Calculated properties

| formula | system | theory | remark | lower limit of log10 of the uptake rate on Cu(111) over that on HfO2 (150 °C) | lower limit of log10 of the uptake rate on Cu(111) over that on HfO2 (250 °C) | upper limit of log10 of the uptake rate on Cu(111) over that on HfO2 (150 °C) | upper limit of log10 of the uptake rate on Cu(111) over that on HfO2 (250 °C) |
|---|---|---|---|---|---|---|---|
| bare Cu(111) versus amorphous HfO2 with 6.7 OH per nm² | initial uptake of HfCl4 after the inhibitor (dimethylamino)trimethylsilane (100 Pa; a layer with a one-molecule gap in each cell wherever it stays), precursor at 10 Pa | transition-state theory on rev-vdW-DF2//r²SCAN+rVV10 (no better than guessing on published processes) | this method missed its lab check on sticking probabilities; first steps on ideal surfaces, not a film's selectivity; one patch of a glass that a learned potential made; the limits are for a further step that takes 1 s or no time; this approach missed its lab check on selectivity; uptake on HfO2 may be too high | -8.8 | -10.2 | 0.0 | 0.0 |